SevenNet-0 (machine-learned potential) predicts that Fe4SrBaSe8 in P4/m (remark: not the ground state) has a Debye temperature from elastic constants of 150.1 K. HSE06 hybrid DFT gives the point defect V_Ac^0 in YAcNa2Se4 in P2/m (32-atom host supercell, chemical potentials taken from the elemental phases) (remark: doubtful: it includes the strain energy of another functional's geometry) a formation energy of 9.55 eV.